{"formula": "pristine Pt(111)", "case": "ordered monolayer of the carboxylic acid C19H38O2 (R-COOH → RCOO* + ½ H2, R = octadecyl)", "xc": "r2SCAN+rVV10 on rev-vdW-DF2 geometries", "remark": "not checked against measurements; a small difference, which magnifies errors", "reaction energy per added molecule (on going from 3.75 to 4.28 per nm², negative if favourable) [eV]": -2.5, "reaction energy per added molecule (on going from 4.28 to 5.00 per nm², negative if favourable) [eV]": -1.4}